At the HSE06 hybrid DFT level, an O vacancy near the SiO₂/GaN interface, polar faces of GaN (0.7 Å into amorphous SiO₂ from interface 1 (Ga face, (0001), of GaN)) (remark: one site in one model; one charge is only metastable; this method missed its lab check) shows a (0/-1) charge transition level above the VBM of GaN of 3.36 eV.
At the HISS level, oxygen vacancy near the Al₂O₃/GaN(0001) interface (Al₂O₃/GaN interface #2 (N-polar, (000-1)), 1.7 Å on the amorphous Al₂O₃ side, bonded to 3 Al) (remark: one site in one model; a metastable level in HSE06; a lower structure may be missing; the same calculation in HSE06 missed its lab check) shows a (+2/+1) charge transition level above the VBM of GaN of 3.06 eV.